Computed values

r2SCAN+rVV10 predicts that orthorhombic antipolar Hf0.5Zr0.5O2 (space group No. 61, Pbca) containing scandium on 6.25% and phosphorus on 6.25% of its cation sites (fully relaxed, single Hf14Zr14Sc2P2O64 SQS) has an ECN(Sc) of 5.9, an average bond length l_av of Sc of 2.127 Å, an ECN(Hf) of 6.6, an average bond length l_av of Hf of 2.126 Å, an ECN(Zr) of 6.5 and an average bond length l_av of Zr of 2.137 Å.